DFT results

| Crystal | Space group | System | Method | Remark | Calculated electronic band gap [eV] |
|---|---|---|---|---|---|
| magnesium sulfide (MgS) | #186 | - | DFT-PBE | - | 3.62 |
| Sr2TiMnO6 | #123 | ε = +2% along [100], all other strain components zero | LAK | not the ground state | 0.00 |